DFT results

Ba₂SmInTe₅ (Cmc2₁); HSE (remark: 4f levels left out); calculated energy gap: 1.4 eV
Ba₂YAlPo₅ (Cmc2₁); r²SCAN+rVV10; mean atomic volume: 38 Å3/atom
MgZnSe₂ (Pna2₁); r²SCAN+rVV10; mean atomic volume: 24 Å3/atom
(201)-oriented Sr₂Pd₆Sb surface (C2/m); r²SCAN; work function: 3.9 eV
(001)-oriented DyIrGe₂ surface (Immm); RPBE; DFT (RPBE) adsorption energy for H*: -0.31 eV; adsorption energy of CH₃ calculated with the RPBE functional: 0.50 eV; E_ads(H) − E_ads(CH₃) (RPBE): -0.81 eV
BaCa₄Te₅ (I4/mmm); r²SCAN+rVV10; mass per unit volume: 4.50 g/cm³; cohesive energy: 4.27 eV per atom
B-doped Si with a doping level of 10^19.23 cm⁻³ and a growth temperature of 1100 °C; HSE with exchange set by host (25% Si, 33% Ge) (remark: an upper limit); common logarithm of the compensating charge per cubic centimetre: 12
Li₂PdO₃ (C2/m); r²SCAN; shear modulus G: 66 GPa; elastic modulus: 167 GPa
ilmenite-type ZnSiO3 (R-3); r²SCAN; formation energy from the elements: -2.4 eV per atom; vs experimental value: ZnSiO3 (phase not stated): formation enthalpy -1260 kJ/mol, or -2.612 eV/atom (298 K)
ZnO, doped with 10^19 cm⁻³ Li, grown at 800 °C with anion share 1 and 10^−1 bar of hydrogen, annealed at 750 °C; VASP (PBEsol) (remark: hydrogen from H2 or its compound with the anion, whichever gives it the lower chemical potential); acceptor level EA: 0.234 eV
HfO2: polar orthorhombic HfO2 with 2 H added, in charge state +2, structure c6a9be; our DFT code (PBEsol); energy relative to the initial configuration: -0.39 eV
ZnTe with Li impurities at 10^17.5 cm⁻³, grown at 450 °C under conditions corresponding to 1 on a scale from anion-poor (0) to anion-rich (1); VASP (PBEsol) (remark: in holes, at the solubility limit); common logarithm of the doping limit per cubic centimetre: 19.74